First-principles data

With r2SCAN+rVV10, we obtain for IrVSe4 (Cm) a bulk modulus B_0 of 45 GPa.
With r2SCAN, we obtain for ScIrPdSn (F-43m, no. 216) a bulk modulus B_0 of 166 GPa.
Calculations on LaNiAu2 (Cmcm, no. 63) with r2SCAN yield a bulk modulus B_0 of 111 GPa.
Calculations on cubic CsLiMoO4 with r2SCAN yield a bulk modulus B_0 of 37 GPa.
Calculations on Y3Rh7Cu2 (R-3m, no. 166) with r2SCAN yield a bulk modulus B_0 of 169 GPa.
With r2SCAN+rVV10, we obtain for BaRhBiSb (Cmcm, no. 63) a bulk modulus B_0 of 66 GPa.
Calculations on K3GaS3 (P21/c, no. 14) with r2SCAN+rVV10 yield a bulk modulus B_0 of 23 GPa.
Calculations on BaIn2P2 (P63/mmc) with r2SCAN+rVV10 yield a bulk modulus B_0 of 56 GPa.
With r2SCAN, we obtain for Sc5Mg4Zr (P4/mmm, no. 123) a bulk modulus B_0 of 54 GPa.
With r2SCAN, we obtain for CuCrSnSe4 (Imma, no. 74) a bulk modulus B_0 of 72 GPa.
With r2SCAN+rVV10, we obtain for Zn2SnSe4 (I-42m, no. 121) a bulk modulus B_0 of 40 GPa.
Calculations on RhPt9Sn2 (P4/mmm, no. 123) with r2SCAN yield a bulk modulus B_0 of 229 GPa.
With r2SCAN, we obtain for Ti5RuZn4 (P4/mmm, no. 123) a bulk modulus B_0 of 129 GPa.
Calculations on BaCu (R-3m) with r2SCAN+rVV10 yield a bulk modulus B_0 of 19 GPa.
With r2SCAN, we obtain for Sc2RuGeSi (C2/m, no. 12) a bulk modulus B_0 of 124 GPa.
With r2SCAN, we obtain for Ca2Mn2C3 (C2/m, no. 12) a bulk modulus B_0 of 101 GPa.